First-principles data

When Mg8RhAg2 (space group Immm) is calculated with DFT-r2SCAN, the 11 component of the elastic stiffness tensor in Voigt notation is 102 GPa, the 12 component of the elastic stiffness tensor in Voigt notation is 38.1 GPa, the 13 component of the elastic stiffness tensor in Voigt notation is 46.2 GPa, the 22 component of the elastic stiffness tensor in Voigt notation is 82.8 GPa, the 23 component of the elastic stiffness tensor in Voigt notation is 50.5 GPa and the 33 component of the elastic stiffness tensor in Voigt notation is 73.5 GPa.

When Sn-119 Mossbauer data on Ca3Cu6Sn5 (space group Immm) is calculated with DFT-r2SCAN, the average isomer shift relative to CaSnO3 or SnO2 is 1.90 mm/s.

We ran r²SCAN+rVV10 on C6H4BrClO (space group P21/c) and found that its convex hull distance ΔE_hull is 246 meV atom⁻¹, its cohesive energy is 4.88 eV atom⁻¹ and its crystal density is 2.10 g/cm3.

We ran r²SCAN+SOC on WTeSe (space group P-3m1) and found that its spin splitting ΔEVB is 0.00 meV, its valence-band linear Rashba/Dresselhaus spin-splitting coefficient is 0.00 eV Å, its conduction band spin-splitting energy is 0.00 meV and its conduction-band spin-splitting coefficient α is 0.00 eV Å.